Calculated properties

crystal; case; functional; remark; result
Zn_Al defect near the interface between amorphous Al2O3 and the amorphous InGaZnO4 beneath it; site in the amorphous Al2O3 film, 0.9 Å off interface 1, CN = 4 (O); HSE06; one site in one model; "net spin moment (charge state -1) 0.00 μB; length of the Zn atom's shortest bond, to O (charge state -1) 1.918 Å; intrinsic atomic orbital (IAO) charge of the Zn atom (charge state -1) 1.55 e"
In-Ga-Zn oxide (amorphous, 1:2:1 metal atomic ratio); "O atom (bonded to 1 In, 1 Ga and 1 Zn; 3.31 Å from the defect) at an O vacancy (charge 0; the missing O was bonded to 1 In, 1 Ga and 1 Zn; nearest metals Ga at 1.6 Å, Zn at 1.8 Å, In at 2.5 Å, Zn at 3.2 Å and Ga at 3.3 Å)"; r2SCAN; "not checked against measurements; a learned potential made the glass; with the core hole its sign may differ"; "initial-state O 1s binding-energy shift (relative to its element's mean in the defect-free film) -0.12 eV; initial-state O 1s binding-energy shift (relative to the same atom without the defect) -0.07 eV"